Q: What does RPBE on rescaled r²SCAN geometries give for diffusion of interstitial S in nickel monosilicide in Pnma, #62 (host Ni pushed off its site and replaced by S in the relaxed initial state) (remark: not checked against measurements; the small cell strains the saddle, raising its energy; the barrier within one plane is at rougher settings; an unconverged hop may be higher; a lower path may have been missed)?
A: The migration energy Em within the (100) plane excluding ZPE is 1.30 eV and the diffusion barrier in the (100) plane with r2SCAN zero-point correction is 1.30 eV.